First-principles data

Zirconium on the lanthanum site in CaLaPd5P2 (space group P4/mmm) (1 in 4) was studied in r²SCAN, where its substitution energy equals 1.9 eV.

Within optB88-vdW, silicon on the platinum site in Cr3Si-type Nb3Pt (1 in 8) (remark: doubtful: it includes the strain energy of another functional's geometry) is found to have a substitution energy of 0.0 eV.